Calculations on Sc2TaNbO8 (space group Pnc2) with r2SCAN yield a longest distance from O to its first shell of neighbours of 2.170 Å.